Calculated properties

free-standing (101) slab of tetragonal (P42/nmc) HfO2 with 6 cation layers, indices based on a 3.6 × 3.6 × 5.2 Å unit cell, no adsorbates, 1 Ba_Hf + 1 V_O per 45 Å² cell, dopants at the slab center by PBEsol on r²SCAN+rVV10 geometries (remark: not checked against measurements; includes the doped film's leaving its phase) → solution energy (taking up rock-salt BaO and giving off monoclinic HfO2) 0.005 eV per Ba, magnitude of the change on doping in the vacuum-level step 0.11 eV